Simulation summary

At the rev-vdW-DF2 level, the decomposition of surface-bound CH₃CH(CH₂)OH to surface-bound CH₂CH(CH₂)OH and hydrogen adatom on Ir(111) (remark: this method missed its lab check) shows an activation barrier from the adsorbed reactant of 0.57 eV.

At the RPBE//rev-vdW-DF2 level, the decomposition of surface-bound CFO to surface-bound CO and fluorine adatom on Rh(111) (remark: the saddle is mainly another motion than the bond's breaking) shows an activation barrier from the adsorbed reactant of 0.14 eV.

At the optB88-vdW//rev-vdW-DF2 level, CH₃CH₂C* dissociation to CH₃CHC* + H* on Si-terminated PtSi(011) (cell axes ordered b < a < c) (remark: the same calculation in rev-vdW-DF2 missed its lab check; the surface itself rearranges) shows an activation barrier from the adsorbed reactant of 0.80 eV.

According to optB88-vdW//rev-vdW-DF2, the decomposition of surface-bound CF₂C(O)O to surface-bound CFC(O)O and fluorine adatom on Ru(0001) (remark: the same calculation in rev-vdW-DF2 missed its lab check) has an activation barrier from the adsorbed reactant of 0.41 eV.